First-principles data

Task: estimate the r²SCAN result for an O atom (bonded to 1 In and 2 Ga; 2.76 Å from the defect) at an O vacancy holding one H (charge +1; as H on metal; the missing O was bonded to 1 In, 2 Ga and 1 Zn; nearest metals Ga at 1.8 Å, In at 2.3 Å, Ga at 2.8 Å, Zn at 2.9 Å and Zn at 3.2 Å) in a-InGaZnO (In:Ga:Zn = 1:4:1) (remark: not checked against measurements; a learned potential made the glass; without the cell's charged background, about 0.2 eV higher per unit of positive charge; with the core hole its sign may differ).
Answer: initial-state O 1s binding-energy shift (relative to its element's mean in the defect-free film) 0.09 eV and initial-state O 1s binding-energy shift (relative to the same atom without the defect) 0.50 eV

Task: estimate the DFT-LDA result for wurtzite GaN with Mg on 4.17% of the cation sites and Ge on 4.17% of the cation sites (stress-free, one quasi-random Ga44Mg2Ge2N48 cell, uniform polarization reversal through the layered hexagonal structure) (remark: the same calculation in r2SCAN+rVV10 missed its lab check; real films switch at far lower fields).
Answer: intrinsic coercive field from the path's steepest slope (forward) 41.3 MV/cm and intrinsic coercive field from the path's steepest slope (backward) 41.3 MV/cm

Task: estimate the optB86b-vdW result for an antiparallel bilayer of GaSe-type AlS on PtS2 in AbC CbbC stacking (sites lettered from the bottom, anions in capitals, strained to a common lattice) (remark: not checked against measurements).
Answer: energy relative to AbC AccA stacking 77.23 meV per unit cell, interlayer spacing between the facing atomic planes 3.686 Å and electrostatic potential step (vacuum above minus below) 78.6 mV

Task: estimate the HSE06 on r²SCAN geometries result for a Zn atom (bonded to 4 O; 3.57 Å from the defect) at an O vacancy (charge 0; the missing O was bonded to 3 Ga; nearest metals Ga at 1.4 Å, Ga at 1.6 Å, Ga at 2.0 Å, Zn at 3.4 Å and Ga at 3.5 Å) in amorphous Ga-Zn-O with Ga:Zn = 2:1 (remark: such values missed their lab check; a learned potential made the glass).
Answer: quadrupole coupling C_Q of ⁶⁷Zn -26.9 MHz

Task: estimate the PBEsol ΔSCF on r²SCAN+rVV10 geometries result for a Si atom (bonded to 2 Cl, and to O of the surface) of intact adsorbed SiCl2 on hydroxylated (-111) surface of monoclinic HfO₂ with 2.3 terminal and 2.3 bridging OH groups per nm² (coverage 0.76 per nm²) (remark: its lab check passed, but had no case like this; at best metastable, as a reacted form is lower).
Answer: core-level Si 2p3/2 binding energy (from the vacuum level of the adsorbate-free surface, calibrated to one measured line) 106.64 eV

Q: What does ωB97M-V//ωB97X-D3(BJ) give for the gas-phase protolysis W((CH3)3CN)2(N(CH3)2)2 + HCOOH → W((CH3)3CN)2(N(CH3)2)(HCOO) + HN(CH3)2 (remark: this method missed its lab check on activation energies; the saddle lies below the separated products; a lower saddle may exist)?
A: The activation enthalpy at 298 K (from separated reactants, singlet path) is -37.7 kJ/mol.

Task: estimate the RPBE result for a periodically ordered alloy containing 1 P_Ru per 16 Ru lattice sites in Ru (No. 194) (neutral Ru15P cell of symmetry Pm, in tension along [0001], other stresses relaxed) (remark: the cell distorts with no load, and only one orientation of that was followed).
Answer: true tensile stress (at 11.2% tensile strain) 27.1 GPa and true tensile stress (at 12.5% tensile strain) 26.4 GPa

Task: estimate the HSE06//r²SCAN+rVV10 result for the removal of one surface atom as H2O(g) on initially bare rutile SnO₂(110) surface at HF coverage of 7.0 nm⁻² (1.29 nm² cell) (remark: not checked against measurements; an upper bound; sensitive to the slab's thickness).
Answer: removal energy (at the easiest site found, with any ligands taken from the surface) 0.75 eV

Q: What does r²SCAN give for interstitial oxygen at the 90° Shockley partial with an gallium core in GaAs (No. 216) (Burgers vector 1/6⟨112⟩, line along ⟨110⟩, glide plane (111), core structure: glide set, with the double-period reconstruction, one defect per 16.0 Å of line)?
A: The distance from O to its nearest atom (in the bulk, charge 0) is 1.75 Å, the Löwdin charge of O (in the bulk, charge 0) is -0.73 e and the relaxation volume (in the bulk, charge 0) is 13.2 Å³.

Task: estimate the harmonic transition-state theory on rev-vdW-DF2 result for the reaction HCOOH* → HCO* + OH* on Ir(111) precovered with 1.9 hfac per nm² (1.61 nm² cell, hfac: hexafluoroacetylacetonate) (remark: this method missed its lab check on clean surfaces' barriers).
Answer: log10 of the forward rate constant in s⁻¹ (200 °C) 6.9, log10 of the forward rate constant in s⁻¹ (300 °C) 7.7 and log10 of the forward rate constant in s⁻¹ (400 °C) 8.3

Task: estimate the RPBE result for a periodically ordered alloy containing 1 Y_In per 8 In lattice sites in InP (No. 216) (neutral In7YP8 cell of symmetry F-43m).
Answer: mean lattice constant a (of the host's cell) 6.068 Å

Task: estimate the r²SCAN+rVV10 result for the reaction Cl* + H* → HCl(g) (recombinative desorption) at the two atoms of the upper terrace's last dimer (Ge-Cl and Ge-H) on otherwise clean, 2×1-reconstructed (001) face of silicon with rebonded steps of type SB (4.73 nm² cell) (remark: not checked against measurements; a structure isn't fully relaxed; the steps were kept buckled, though a level form with spins is lower in some methods).
Answer: reaction energy (to the separated products) 1.94 eV, reaction energy (to the adsorbed products, before desorption) 1.76 eV and desorption energy of the gaseous product 0.18 eV

Task: estimate the r²SCAN+rVV10 result for the etch step (*O)SiCl3 + Cl2(g) → *OCl + SiCl4(g) (Cl2 breaking the last Si-O back bond; once the site has reacted with 2 HCl) on amorphous SiO2 with 4.1 OH per nm² (at the Si that starts bonded to O at 1.61, Cl at 2.01, Cl at 2.03 and Cl at 2.04 Å, whose 1.61 Å bond breaks, 1.45 nm² cell) (remark: not checked against measurements; one patch of a glass that a learned potential made; one site of one small amorphous model; the surface is metastable, as it has a lower form).
Answer: adsorption energy before reaction (negative if bound) -0.28 eV, reaction energy (from the separated reactants to the separated products) 1.43 eV, reaction energy (from the separated reactants to the separated products, at the best site found) 1.33 eV, reaction energy (from the separated reactants to the adsorbed products, before desorption) 1.03 eV and desorption energy of the gaseous product 0.40 eV

Task: estimate the DFT-LDA result for aluminum-doped Hf₀.₇₅Zr₀.₂₅O₂, antipolar orthorhombic phase (Pbca), 12.5% of cation sites doped, 3.12% of oxygen sites vacant as compensation (stress-free, one quasi-random Hf21Zr7Al4O62 cell) (remark: not checked against measurements).
Answer: energy relative to the polar Pca21 phase -6.5 meV per formula unit

Q: What does RPBE on rescaled rev-vdW-DF2 geometries give for bulkward diffusion of N at tetragonal-phase MoSi₂(110) (Mo/Si termination) (the most weakly bound atom of an adsorbed layer of 9.3 N atoms/nm² (5 per cell), with the others left on the surface, from its most stable site up to 2.15 Å deep to that 2.15 to 4.3 Å deep) (remark: not checked against measurements; the layer reconstructs the surface, and other reconstructions may be lower; a whole plane shifted sideways, so it may depend on the slab's size)?
A: The overall barrier (without zero-point energy) is 3.47 eV.

Task: estimate the r²SCAN result for the vacancy-boron pair (V(Al)–B(Al)) in AlN (charge -3, C1 symmetry, atom: the defect's B, with 4 N as neighbours) (remark: the structure may be metastable in r2SCAN).
Answer: on-site force constant (stiffest axis, with all other atoms held) 24.4 eV/Å², on-site force constant (middle axis, with all other atoms held) 12.5 eV/Å² and on-site force constant (softest axis, with all other atoms held) 9.95 eV/Å²

Task: estimate the DFT-LDA result for B1 MgO with 2 of its Mg atoms replaced by Y and 1 Mg site left vacant, in 16 formula units (lowest arrangement found, stress-free, space group C2, pseudocubic axes a ≤ b ≤ c) (remark: not checked against measurements).
Answer: lattice constant a 4.242 Å, lattice constant b 4.276 Å, lattice constant c 4.276 Å, volume per formula unit 19.39 Å³ and largest deviation of a cell angle from 90° 0.5 degrees

Q: What does GGA-PBEsol give for diffusion of interstitial arsenic in cubic ZnS (path: the lowest for long-range travel, charge -1) (remark: a rival form or path lies close; not checked against measurements)?
A: The lowest principal value of the saddle's elastic dipole less the ground state's orientation average (positive if it expands the crystal) is -6.4 eV, the middle principal value of the saddle's elastic dipole less the ground state's orientation average (positive if it expands the crystal) is -1.6 eV and the highest principal value of the saddle's elastic dipole less the ground state's orientation average (positive if it expands the crystal) is 3.2 eV.

Task: estimate the HSE result for Sc on Si's site next to Sc on Si's site in 4H-SiC (P63mc) (4H polytype, charge -1, spin 1/2, on the quasi-cubic site of Si and the quasi-cubic site of Si, about C1 symmetry, nucleus: Sc with 4 C at 2.09 to 2.14 Å, part of the defect, 2.09 Å from the atom with the most spin) (remark: transition-metal guests' couplings missed their lab check).
Answer: principal ⁴⁵Sc hyperfine value (smallest in size) 0.08 MHz, principal ⁴⁵Sc hyperfine value (middle in size) 7.52 MHz, principal ⁴⁵Sc hyperfine value (largest in size) 88.9 MHz and core-polarization part of the isotropic ⁴⁵Sc hyperfine coupling -13.0 MHz

Q: What does DD-RSH-CAM give for interstitial Ti in MgZnSe2 (P-4m2) (an ordered alloy) (remark: a lower state may be missing; less sure for a partly filled d or f shell; this method missed its lab check)?
A: The transition level above valence band (+3/+2) is 0.39 eV, the transition level below conduction band (+3/+2) is 3.36 eV, the transition level above valence band (+2/+1) is 2.56 eV, the transition level below conduction band (+2/+1) is 1.19 eV, the transition level above valence band (+1/0) is 3.74 eV and the transition level below conduction band (+1/0) is 0.01 eV.

Q: What does HSE give for the sulfur-sulfur pair (S(O)–S(O)) in β-Ga₂O₃ (No. 12) (charge +1, spin 1/2, on the O site with 3 Ga at a mean 1.91 Å and the O site with 3 Ga at a mean 1.91 Å, about Ci symmetry, nucleus: O with 4 Ga at 1.87 to 2.12 Å, 2.88 Å from the atom with the most spin, mean of 2 alike) (remark: this charge is never the stable one)?
A: The principal ¹⁷O hyperfine value (smallest in size) is -7.43 MHz, the principal ¹⁷O hyperfine value (middle in size) is -7.72 MHz, the principal ¹⁷O hyperfine value (largest in size) is -15.4 MHz and the core-polarization part of the isotropic ¹⁷O hyperfine coupling is 1.82 MHz.

Q: What does r²SCAN-D4/SMD//B3LYP-D4 give for aqueous-phase rupture of the Si–O linkage by H2O, facilitated by H₃PO₄, in titanium silicate modeled as the cluster SiF₃-OTi(OH)₃ (3 further explicit waters, etchant at 1 mol/L, associative path) (remark: this method missed its lab check; the metal has fewer neighbors than in many solids, so may react far more easily than its film; the metal may hold too few waters; forms with a further bridge, which can be much lower, were left out)?
A: The Gibbs energy barrier at 25 °C (largest rise from the reactants or any minimum reached first, even off the path) is 53.5 kJ/mol and the log10 of the Eyring rate per bond in s⁻¹ (25 °C, 1 mol/L of etchant) is 3.4.

Q: What does r²SCAN+rVV10 give for the band of the Si-C stretch of CH3 bonded to Si (9 modes per cell) on CH₃-modified Si(111) with one Si–CH₃ bond at every surface Si atom (1.2 nm² cell)?
A: The harmonic wavenumber (intensity-weighted mean) is 680 cm-1 and the harmonic wavenumber with D in place of H is 637 cm-1.

Q: What does PBEsol on rescaled r²SCAN geometries give for a freestanding [001]-oriented nanowire, 0.84 nm in diameter, of ZrSi₂ (No. 63) (12 atoms per repeat, as Zr4Si8)?
A: The largest atomic magnetic moment is 0.29 μB, the lowest atomic magnetic moment (negative if opposed to the largest) is -0.02 μB and the net sum of the atomic magnetic moments (per 12-atom cell) is 0.27 μB.

Q: What does binary-encounter-Bethe (BEB) theory on G0W0 levels//ωB97X-D3(BJ) give for gaseous VCl3(NEt2) (name: trichloro(diethylamido)vanadium) (remark: not checked against measurements)?
A: The total electron-impact ionization cross section at 70 eV is 27.5 Å², the total electron-impact ionization cross section at 100 eV is 26.7 Å², the total electron-impact ionization cross section at 200 eV is 21.1 Å², the total electron-impact ionization cross section at 500 eV is 12.4 Å² and the total electron-impact ionization cross section at 1000 eV is 7.50 Å².

Task: estimate the rev-vdW-DF2 result for an ordered monolayer of the thiol C12H10S (R-SH → RS* + ½ H2, R = biphenyl-4-yl) on clean Co(0001) (3.81 molecules per nm², 2 per cell) (remark: this kind of calculation missed its lab check).
Answer: monolayer thickness (from the uncoated surface's top atom to the molecules', not counting H) 8.9 Å

Q: What does rev-vdW-DF2 give for the reaction SiH2I2* → SiH2I* + I* on Si-terminated TaSi2(10-12) precovered with 3.9 N(CH3)2 per nm² (1.53 nm² cell) (remark: this method missed its lab check on clean surfaces' barriers; the layer rearranges into a higher form than its reference, and a lower one may exist; any barrier to entering the layer is left out; only an estimate, as no saddle converged)?
A: The energy of the transition state relative to the gas-phase reactant is 0.39 eV.

Q: What does r²SCAN-D4//ωB97X-D3(BJ) give for the product complex of the gas-phase protolysis Ni(CH2CHCH2)Cp + PH3 → Ni(PH2)Cp + CH3CHCH2 (singlet) (remark: not checked against measurements)?
A: The enthalpy at 298 K relative to the separated reactants is -63.6 kJ/mol.

Q: What does r²SCAN + one-dimensional multiphonon theory with HSE06 coupling give for Si on N's site next to interstitial H in beta-Si3N4 (P63/m) (on the N site with 3 Si neighbours at a mean 1.73 Å, net spin 0 μB at charge +2 and 1 μB at charge +1, in a metastable form at charge +1) (remark: one charge is never the lowest (negative U); the pair isn't bound at some charges; other routes probably dominate; depends on where the coupling is taken; such values missed their lab check badly, and real capture can be far faster)?
A: The direct multiphonon capture cross-section at 300 K (electron capture at charge +2) is 6.9e-20 cm².

Q: What does DD-r²SCAN give for the zirconium-silicon pair (Zr(Al)–Si(Al)) in alpha-Al₂O₃ (No. 167) (in its lowest form at each charge) (remark: not checked against measurements)?
A: The lowest principal value of the elastic dipole (positive if it expands the crystal) (charge 0) is 23.7 eV, the middle principal value of the elastic dipole (positive if it expands the crystal) (charge 0) is 31.8 eV and the highest principal value of the elastic dipole (positive if it expands the crystal) (charge 0) is 31.8 eV.

Task: estimate the HSE result for the C-site vacancy in the interface region of SiO₂ on a 4H-SiC(11-20) substrate (6.9 Å into the 4H-SiC from interface 1, at a site bonded to 4 Si) (remark: one site in one model; a metastable level; this method missed its lab check).
Answer: transition level above valence band of amorphous SiO2 (-1/-2) 5.06 eV and transition level below conduction band of amorphous SiO2 (-1/-2) 2.41 eV

Q: What does r²SCAN give for P42/mnm SnO₂ containing 5.7×10²⁰ As atoms/cm³ in place of 2.08% of the Sn atoms (periodic array of neutral dopants, at the undoped r2SCAN lattice, no spin-orbit coupling) (remark: not checked against measurements)?
A: The shift of the valence band edge on doping (aligned at the host's cores) is -0.002 eV, the spectral weight kept by the valence band edge is 99 %, the share of the valence band edge on As is 0.0 %, the shift of the conduction band edge on doping (aligned at the host's cores) is -0.180 eV, the spectral weight kept by the conduction band edge is 94 % and the share of the conduction band edge on As is 3.9 %.